r2SCAN meta-GGA gives SrSeO4 in P2_1/c a shear modulus of 31 GPa and a Young's modulus of 79 GPa. DFT (PBEsol) predicts that dilute-limit As incorporation in Ti5Si2C3 MAX phase has a heat of solution of As on C's site of 1.93 eV, a heat of solution of As on C's site at saturation of 2.79 eV and a change of volume by one atom of As on C's site of 12.8 Å³.